## BaSrSi (Pnma, no. 62), Sr_Ba⁰ defect, vs. pure elements, 24 atoms/cell
SOGGA11 results
remark: doubtful: it includes the strain energy of another functional's geometry
formation energy: -0.07 eV

## CuAl2Se4 (P-42m), neutral Al vacancy, 28-atom cell, from the pure elements
DFT (LDA) results
formation energy: 3.35 eV

## LaCr2Si2C (P4/mmm, no. 123), Vac_La⁰ defect, vs. pure elements, 24 atoms/cell
MACE-MPA-0 (machine-learned potential) results
formation energy: 4.35 eV

## Fe14CoGe (Cmmm, no. 65), Co_Fe⁰ defect (site 1 of 6), vs. pure elements, 32 atoms/cell
DFT-PBEsol results
formation energy: -0.06 eV

## ordered MoS0.5Te1.5 (P3m1, no. 156), Vac_Te⁰ defect (site 3 of 3), vs. pure elements, 24 atoms/cell
DFT-PBEsol results
remark: doubtful: it includes the strain energy of another functional's geometry
formation energy: 2.37 eV

## Ag12Zn3Ga (P4/mmm, no. 123), C_i⁰ defect, vs. pure elements, 32 atoms/cell
r2SCAN+SOC results
remark: doubtful: it includes the strain energy of another functional's geometry
formation energy: 3.13 eV

## Ta3Nb3AsP5 (Cm, no. 8), Vac_P⁰ defect (next to 2 Nb and 4 Ta), vs. pure elements, 36 atoms/cell
DFT (LDA) results
remark: doubtful: it includes the strain energy of another functional's geometry
formation energy: 4.88 eV

## Ca5MgGa2 (Fmmm, no. 69), Vac_Ga⁰ defect, vs. pure elements, 32 atoms/cell
MACE-MPA-0 (machine-learned potential) results
formation energy: 1.35 eV

## pyrite-type PdN2 (Pa-3, no. 205), Vac_Pd⁰ defect, supercell of 48 atoms, under palladium-rich conditions
DFT-PBEsol results
remark: doubtful
formation energy: 1.13 eV

## Zr6PtGe2 (P31m, no. 157), Vac_Zr⁰ defect (4-fold site), vs. pure elements, 27 atoms/cell
DFT-HSE06 results
remark: doubtful: it includes the strain energy of another functional's geometry
formation energy: 2.67 eV

## RbAg3Se2 (C2/m, no. 12), Ag_Se⁰ defect (site 1 of 2), vs. pure elements, 36 atoms/cell
PET-OMAD-S+D3(BJ) (machine-learned potential) results
formation energy: 2.10 eV

## V (Pm-3n, no. 223), Va_V⁰ defect (12-fold site), vs. pure elements, 32 atoms/cell
DFT-r2SCAN results
formation energy: 2.72 eV